Calculated properties

Compound; Space group; Case; Method; Remark; Surface energy [J/m2]
Nb3Sb; Pm-3n; (110) surface; r²SCAN; -; 2.1
(211)-oriented PdCdSb surface; F4̄3m, No. 216; -; r²SCAN; -; 0.9
(022̄1)-oriented CrSn₃Ge₃Te₇ surface; R3, No. 146; -; r²SCAN; -; 0.2
(213̄0)-oriented Tl₂GeO₃ surface; P6₃/mmc, No. 194; -; r²SCAN; perhaps lowered by a distortion; 0.2
(021)-oriented CoSi₃P₃ surface; Cm, No. 8; non-spin-polarized; r²SCAN; may be polar; 1.4
InGa2S4; P1; (112) surface; r2SCAN+rVV10; -; 0.5
(110)-oriented alpha-indium(I) chloride surface; -; -; r2SCAN+rVV10; -; 0.2
(112̄0)-oriented Pb₃CuSiSe₄Br₃ surface; P6₃, No. 173; -; r²SCAN; -; 0.2
(011̄5)-oriented Tl₇Pb₁₅Bi₅O surface; R3m, No. 160; -; r2SCAN+rVV10; -; 0.5
(111)-oriented Th₃InN surface; Pm3̄m, No. 221; -; r²SCAN; -; 1.2
(110)-oriented Sr₄AcAsSe₄ surface; I4/m, No. 87; -; r2SCAN+rVV10; -; 0.7
(111)-oriented Au₂SiS₃ surface; Cmce, No. 64; -; r2SCAN+rVV10; perhaps lowered by a distortion; 0.3
Mo2ReAl; Fm-3m; (100) surface; r²SCAN; -; 2.7
(112̄0)-oriented Zn₁₆PdHf₁₅O₄₈ surface; R3, No. 146; -; r²SCAN; -; 1.6
(0001)-oriented Tl₃Lu₃WO₁₂ surface; R3, No. 146; -; r²SCAN; -; 0.7
(001)-oriented Ca₃Sc₄O₉ surface; C2/m, No. 12; -; r²SCAN; -; 1.3